Computed values

Q: What does r²SCAN+D3(BJ) give for Ga2Ti2O7 (P2_1/c, #14)?
A: The theoretical maximum bandgap in the neighbourhood of the Fermi energy is 3.931 eV and the theoretical HOMO-LUMO energy gap ΔEHL is 3.931 eV.